Calculated properties

DD-PBE0 on HSE06 geometries run on 4H-SiC in P63mc, Be on Si's site next to P on Si's site, 4H polytype, charge 0, spin 1/2, on the hexagonal site of Si and the quasi-cubic site of Si, about C1 symmetry, nucleus: C with 3 Si at 1.86 Å, with the most spin finished: isotropic ¹³C hyperfine coupling a = 61.1 MHz, axial ¹³C hyperfine coupling b (A∥ = a + 2b) = 49.0 MHz, net spin on the atom (in its Voronoi cell) = 0.530 electrons
hybrid DFT (HSE06) run on C in Fd-3m, Ag on C's site, charge +2, spin 1/2, about C3v symmetry, nucleus: C with 4 C at 1.52 to 1.54 Å, 3.64 Å from the atom with the most spin, mean of 3 alike finished: isotropic ¹³C hyperfine coupling a = 8.80 MHz, axial ¹³C hyperfine coupling b (A∥ = a + 2b) = 1.73 MHz, net spin on the atom (in its Voronoi cell) = 0.011 electrons, net s spin on the atom (in its PAW sphere) = 0.001 electrons, net p spin on the atom (in its PAW sphere) = 0.007 electrons